DFT-PBEsol run on ZnSe, point defect Ge_Zn, charge-neutral (remark: from a small supercell, whose images affect the defect strongly) finished: Ge–Se distance to the 4 nearest Se neighbors = 2.65 angstrom, force constant k of the Ge–Se stretch (4 nearest Se atoms) = 3.9 eV/Å²
DFT (r2SCAN) run on amorphous In-Ga-Zn oxide (In:Ga:Zn = 1:2:1), Ga atom (neighbours O at 1.95, 1.95, 1.97 and 2.11 Å; H at 1.58 Å; nearest metal Zn at 2.87 Å; 1.58 Å from the defect) at an O vacancy holding two H (charge 0; as two H on metals; the missing O was bonded to 1 In, 1 Ga and 1 Zn; nearest metals Zn at 1.8 Å, Ga at 2.1 Å, In at 2.6 Å, Ga at 3.1 Å and Ga at 3.2 Å) (remark: not checked against measurements; a learned potential made the glass; with the core hole its sign may differ) finished: initial-state Ga 1s core-level binding energy shift relative to the Ga average in the defect-free film = 0.37 eV, initial-state ΔBE(Ga 1s) vs. the same atom without the defect = 0.10 eV